First-principles data

According to r²SCAN, La15YIn4 (P4/mmm) has a distance between nearest lanthanum atoms of 3.54 angstrom, a shortest La–In bond length of 3.58 angstrom and a shortest La–Y bond length of 3.62 angstrom. According to r²SCAN, intermetallic V$_{5}$CrMn$_{4}$ (No. 123) has a shortest V–Cr bond length of 2.55 angstrom and a shortest V–Mn bond length of 2.55 angstrom. At the r2SCAN+U level, silver magnesium molybdenum oxide (Ag$_{6}$MgMo$_{10}$O$_{33}$) (No. 1) shows a shortest Mo–O bond length of 1.69 angstrom, a shortest Mg–O bond length of 1.98 angstrom and a shortest Ag–O bond length of 2.17 angstrom. At the r2SCAN+rVV10 level, C11H9ClN4OS2 (P-1) shows a shortest H–N bond length of 1.04 angstrom, a shortest C–H bond length of 1.08 angstrom, a shortest C–O bond length of 1.24 angstrom, a shortest C–N bond length of 1.29 angstrom, a distance between nearest carbon atoms of 1.38 angstrom and a shortest C–S bond length of 1.72 angstrom.